When Ag1 Fe1 [P4/mmm, No. 123] is calculated with DFT (PBEsol), the product of resistivity and electron mean free path, averaged over directions is 7.337 10⁻¹⁶ Ω m², the bulk resistivity × MFP, basal plane is 6.923 10⁻¹⁶ Ω m² and the ρλ along the c-axis is 8.333 10⁻¹⁶ Ω m².

When Ag1 Rh1 [P4/mmm, No. 123] is calculated with optB86b-vdW, the product of resistivity and electron mean free path, averaged over directions is 6.093 10⁻¹⁶ Ω m², the bulk resistivity × MFP, basal plane is 5.375 10⁻¹⁶ Ω m² and the ρλ along the c-axis is 8.316 10⁻¹⁶ Ω m².

We ran DFT (PBEsol) on AlB2-type CrB2 [P6/mmm, No. 191] and found that its product of resistivity and electron mean free path, averaged over directions is 5.938 10⁻¹⁶ Ω m², its bulk resistivity × MFP, basal plane is 6.966 10⁻¹⁶ Ω m² and its ρλ along the c-axis is 4.585 10⁻¹⁶ Ω m².

When CoPd [P4/mmm] is calculated with DFT (PBE), the product of resistivity and electron mean free path, averaged over directions is 6.356 10⁻¹⁶ Ω m², the bulk resistivity × MFP, basal plane is 6.346 10⁻¹⁶ Ω m², the ρλ along the c-axis is 6.378 10⁻¹⁶ Ω m² and the alloy formation energy referenced to the Fm-3m phases of palladium and cobalt is 63.02 meV atom⁻¹.

We ran DFT (PBE) on Co1 Ru1 [P4/mmm, No. 123] and found that its product of resistivity and electron mean free path, averaged over directions is 4.022 10⁻¹⁶ Ω m², its bulk resistivity × MFP, basal plane is 3.981 10⁻¹⁶ Ω m² and its ρλ along the c-axis is 4.106 10⁻¹⁶ Ω m².